Simulation summary

GW (G0W0@PBEsol) gives Ca2SnGeO6 (space group I4/m) (on the lattice of Ca2TiGeO6) an onset of strong absorption (10 per μm) of 6.070 eV, a reflectance at 589 nm of 9.157 %, a refractive index at 589 nm of 1.868, an extinction coefficient at 589 nm of 0.000, a refractive index at 193 nm of 2.159 and an extinction coefficient at 193 nm of 0.200.